Simulation summary

r²SCAN run on CrTcAl₂ (#225) finished: D_calc = 6.01 g/cm^3, E_coh = 4.55 eV/atom, D(EF) = 0.48 per eV per atom
r²SCAN+rVV10 run on Tl₃GeTe₃ (#2), NM calculation finished: G = 5.7 GPa, Young's modulus (Y) = 15.5 GPa
r²SCANh run on Li₅SbSe₄ (#71) finished: theoretical electronic band gap = 1.64 eV
r²SCAN run on EuMo₆S₈ (#148) finished: maximum magnetic moment on an individual atom = 6.64 μB, magnetic polarization J = 0.25 T, magnitude of the spin polarization at the Fermi level = 33 %, E(lowest non-FM order) − E(FM) = 2 meV per magnetic atom
r²SCAN+U run on AgCrF₆ (#2) finished: maximum magnetic moment on an individual atom = 1.57 μB, magnetic polarization J = 0.11 T
HSE06 run on Na₄Li(SO₄)₂F (#82) finished: atomic volume = 12.7 A^3/atom
r²SCAN run on defect chalcopyrite HgAl₂S₄ finished: electronic dielectric permittivity εel (r2SCAN meta-GGA) = 5.26
r²SCAN run on ZrTi₂Ru (#123) finished: D_calc = 6.98 g/cm^3, ΔE vs. competing phases = 59 meV per atom, E_coh = 5.70 eV/atom, D(EF) = 0.90 per eV per atom
r²SCAN+U run on hollandite-type RbCr₄O₈ finished: magnetization M = 0.69 μ_B/atom
r²SCAN+rVV10 run on Ho₅O₅Br₃Cl₂ (#166) finished: compression modulus = 44 GPa
r²SCAN+rVV10 run on AgI (#139) finished: theoretical electronic band gap = 0.58 eV [expt.: AgI (phase not stated): band gap 2.8 eV (298 K)]
a learned potential, harmonic, on a structure that the potential relaxed and DFT didn't run on CoAlSi (#62) finished: lowest Γ-point optical phonon frequency from a machine-learned potential (negative if imaginary) = 105 cm⁻¹, ω_max(Γ) (MLIP, no LO-TO splitting) = 458 cm⁻¹, minimum phonon frequency over cell-doubling q-points with a machine-learned interatomic potential (negative values denote imaginary frequencies) = 72 cm⁻¹, wavenumber of the largest imaginary mode from a machine-learned force field (written as negative, 0 if absent) = 0 cm⁻¹, MLIP maximum phonon frequency = 474 cm⁻¹, average phonon frequency from a machine-learning interatomic potential = 287 cm⁻¹
r²SCAN+rVV10 run on Mg3As2Cl12 (Cm) finished: heat of formation = -1.57 eV/atom
r²SCAN run on Li3BO3 (R3m) finished: theoretical electronic band gap = 5.69 eV
r²SCAN, harmonic run on YNiSi₂ (#63) finished: r2SCAN-calculated lowest optical vibrational frequency at Γ (minus sign for imaginary modes) = 124 cm⁻¹, r2SCAN maximum zone-center phonon frequency without the nonanalytic correction = 423 cm⁻¹, minimum r2SCAN phonon frequency at cell-doubling zone-boundary points (negative if imaginary) = 70 cm⁻¹, frequency of the most unstable phonon mode from r2SCAN (negative, or 0 if all modes are stable) = 0 cm⁻¹, maximum phonon energy ħω_max (r²SCAN) = 423 cm⁻¹, ⟨ωph⟩ (r2SCAN) = 237 cm⁻¹
HSE06 run on NaPrSnO₄ (#26) (remark: 4f levels left out) finished: theoretical Eg^dir = 4.17 eV